orthorhombic H8 Lu1 Sr1 Y1 (Pmmm, no. 47), 1/1 superlattice
functional: rSCAN
remark: doubtful: it includes the strain energy of another functional's geometry
formation energy: -0.50 eV per atom

BaAg2ZnSi (Imm2)
functional: r2SCAN
formation energy: -0.18 eV per atom

AgPtCu2 (P2/m), 1 + 1 superlattice
functional: r2SCAN
formation energy: -0.01 eV per atom

D0a Cu$_{3}$Ti
functional: r2SCAN
formation energy: -0.10 eV per atom

monoclinic Ge1 Sb1 Ti6 (C2/m, no. 12), 2/2 superlattice
functional: PBEsol
formation energy: -0.44 eV per atom

orthorhombic Ba1 O1 Sr1 Te1 (Pma2, no. 28), 2/2 superlattice
functional: HSE06
formation energy: -2.36 eV per atom

Ti2FeRh (Fm-3m)
functional: MACE-MPA-0 (machine-learned potential)
formation energy: -0.56 eV per atom

orthorhombic Ca2 Ga4 Ge1 Sn1 (Cmmm, no. 65)
functional: r2SCAN+D3(BJ)
remark: doubtful: it includes the strain energy of another functional's geometry
formation energy: -0.30 eV per atom

cubic Ir1 Mo3 (Pm$\bar{3}$n, no. 223)
functional: HSE06
formation energy: -0.05 eV per atom

tetragonal C1 Ge1 Pb1 (I4$_{1}$md, no. 109)
functional: MACE-MPA-0 (machine-learned potential)
remark: doubtful: it relaxed to a cell whose proportions differ from the given one's by over 8%
formation energy: 0.80 eV per atom

trigonal C1 Nb1 Zr1 (P3m1, no. 156), 1/1 superlattice
functional: LDA
remark: doubtful: it includes the strain energy of another functional's geometry
formation energy: -0.57 eV per atom

orthorhombic C2 Ru1 (Pmmn, no. 59)
functional: AM05
remark: doubtful: it includes the strain energy of another functional's geometry
formation energy: 0.57 eV per atom

orthorhombic Fe1 O2 Sr1 (Cmcm, no. 63)
functional: r2SCAN+rVV10
remark: doubtful: it includes the strain energy of another functional's geometry
formation energy: -2.20 eV per atom

tetragonal Hf2 In1 Mg1 (P4/mmm, no. 123)
functional: HSE06
formation energy: -0.07 eV per atom

MgYCuAsP (P3m1), 1 + 1 superlattice
functional: MS-B86bl
formation energy: -0.89 eV per atom

tetragonal Cd1 Ru4 Y6 Zn1 (P4/mmm, no. 123), 2/2 superlattice
functional: PET-OMAD-S (machine-learned potential)
formation energy: -0.35 eV per atom

hexagonal ordered Hf$_{0.5}$Ti$_{0.5}$S$_{2}$ (P$\bar{6}$m2, no. 187), 1/1 superlattice
functional: rev-vdW-DF2
formation energy: -1.40 eV per atom

tetragonal Cu1 Hf1 Pd1 Ru1 (P4/mmm, no. 123), 1/1 superlattice
functional: r2SCAN
formation energy: -0.53 eV per atom

monoclinic Al1 Co1 Ni1 Si2 (P2/c, no. 13), 2/2 superlattice
functional: PBEsol
formation energy: -0.59 eV per atom

orthorhombic Ni1 Sc1 Zn1 (Imma, no. 74)
functional: WC
remark: doubtful: it includes the strain energy of another functional's geometry
formation energy: -0.47 eV per atom

tetragonal Fe1 Ni4 (I4/m, no. 87)
functional: r2SCAN
formation energy: -0.06 eV per atom

Ta2Zn3Pt3 (Pmm2), 1 + 1 superlattice
functional: PBEsol
formation energy: -0.35 eV per atom

tetragonal Al4 Cd1 Mg1 Y6 (P4/mmm, no. 123), 1/1 superlattice
functional: PBEsol
formation energy: -0.38 eV per atom

cubic Cd1 Fe3 (Pm$\bar{3}$n, no. 223)
functional: optPBE-vdW
formation energy: 0.37 eV per atom